First-principles data

PBEsol gives TaHfN2 [P-6m2, no. 187] (at 4 GPa) a volume of 10.7 Å³ per atom.
PBE predicts that ordered Ta0.5Nb1.5CN [R-3m, no. 166] (biaxial ε∥ = -0.8%, (0001) plane) has a lattice constant a of 3.124 Å, a lattice constant c of 31.03 Å, a density of 9.721 g/cm³, a mean distance to the nearest neighbour of 2.211 Å, a shortest distance from N to its first shell of neighbours of 2.203 Å and a longest distance from N to its first shell of neighbours of 2.237 Å.
PBE gives PbFCl-type zirconium oxide sulfide (biaxial ε∥ = +0.75%, (001) plane) (remark: doubtful) a static dielectric constant of 23.9.
PBEsol gives ordered Sn0.25Ge0.25Si0.5O2 [Immm, no. 71] (remark: without LO-TO splitting) a highest zone-center phonon of 878 cm⁻¹.
PBE gives Ca2PbHf3O9 [P4/mmm] (at 4 GPa) a lattice constant a of 4.085 Å, a lattice constant c of 12.27 Å, a density of 7.844 g/cm³, a mean distance to the nearest neighbour of 2.201 Å and a mean distance from the Ca site to its 12 nearest neighbours of 2.867 Å.
PET-OMAD-S (machine-learned potential) predicts that Hg2SeTe [P3m1] (+2.4% uniaxial strain along [11-20]) has an energy relative to the unstrained cell of 1.788 meV/atom and a uniaxial stress, positive in tension of 0.748 GPa.
HSE03 gives B4 magnesium monoxide a theoretical band gap of 4.84 eV. In experiments on MgO (Fm-3m), the band gap is 7.8 eV (direct).
r²SCAN predicts that Sn3Co3Si [Cm, no. 8] (biaxial ε∥ = +2%, (001) plane) has a lattice constant a of 12.42 Å, a lattice constant b of 3.874 Å, a lattice constant c of 5.242 Å, a density of 7.904 g/cm³, a mean distance to the nearest neighbour of 2.418 Å and a shortest distance from Co to its first shell of neighbours of 2.267 Å.
PBEsol gives Sn6S5Se [Amm2, no. 38] a longest distance from Se to its first shell of neighbours of 2.948 Å.
PBE predicts that ordered Sn0.25Si0.75C [P3m1, no. 156] (biaxial ε∥ = +1.5%, (0001) plane) has a lattice constant a of 3.265 Å, a lattice constant c of 10.58 Å, a density of 4.269 g/cm³, a mean distance to the nearest neighbour of 1.925 Å, a shortest distance from Si to its first shell of neighbours of 1.864 Å and a longest distance from Si to its first shell of neighbours of 1.981 Å.
GFN1-xTB (tight binding) gives ordered In0.5Ga0.5P [P3m1, no. 156] (+3% [11-20] uniaxial strain, lateral dimensions fixed) an energy relative to the unstrained cell of 7.264 meV/atom and a uniaxial stress, positive in tension of 3.153 GPa.
vdW-DF predicts that molybdenum diphosphide [P6_3/mmc, no. 194] (remark: doubtful: it includes the strain energy of another functional's geometry) has a formation energy of 0.46 eV per atom.
PET-OMat-S (machine-learned potential) predicts that In2V3N [P4_132, no. 213] has a bulk modulus of 155 GPa.
SevenNet-l3i5 (machine-learned potential) gives SnRuSr2O6 [C2/m, no. 12] (applied [010]–[001] shear of +4.5%) an energy relative to the unstrained cell of 3.127 meV/atom and a shear stress of 1.748 GPa.
PBE gives trigonal caesium antimony bromide (+1% [1-100] uniaxial strain) (remark: doubtful) a shortest distance from Cs to its first shell of neighbours of 4.030 Å.
PET-OMat-S (machine-learned potential) gives nickelous oxide [R-3m, no. 166] (+3% equibiaxial strain in (0001), other strain components zero) an energy relative to the unstrained cell of 21.66 meV/atom and a mean in-plane stress, positive in tension of 11.62 GPa.